Simulation summary

Crystal & Symmetry & System & Theory & Remark & Result \\
\hline
monoclinic IGZO & P2/m & vacancy-Al pair (V$_{\mathrm{O}}$–Al$_{\mathrm{Ga}}$), Ga and Zn ordered in rows, charge 0, on the O site with 2 Ga at 1.88 to 2.15 Å and 2 Zn at 1.97 Å, atom: Al with 4 O at 1.76 to 1.78 Å, part of the defect & PBEsol ΔSCF on r2SCAN geometries & such values missed their lab check, which had only other elements & Al 2p core-level shift with respect to Al_Ga in the 0 charge state -0.14 eV \\
C_i at the asymmetric 86° GB (8 $\bar{9}$ 1 5)/(4 $\bar{3}$ $\bar{1}$ $\bar{1}$5), hcp Ru & - & MLIP stability rank 3/84 (rank 1 most stable), solute coverage 0.97 atoms/nm² & RPBE & not checked against measurements & segregation energy relative to the most stable bulk Ru site (negative = bound) -1.19 eV \\
an extra Bi atom in organosilicate glass (SiCOH) with one methyl group to each Si & - & charge +2, Fermi level at mid-gap, mean over cells' lowest sites & HSE06 on r2SCAN geometries & not checked against measurements; the glass is a bond-switching model & E$_{sol}$ vs. isolated Bi atom 3.12 eV \\
W(110) (clean surface) & - & Ru atom (in C8H8O2Ru; bonded to 6 C, and to 2 W of the surface) of reacted tricarbonyl(1,3-cyclohexadiene)ruthenium (split into C8H8O2Ru (on W) and CO (on W)), θ = 0.88 nm⁻² & PBEsol ΔSCF on r2SCAN+rVV10 geometries & its lab check passed, but had no case like this; its calibration, in a metal, may not carry over; other products may be lower; less sure for a transition metal in a compound & Fermi-referenced Ru 3d5/2 XPS binding energy calibrated to a single measured peak 280.06 eV \\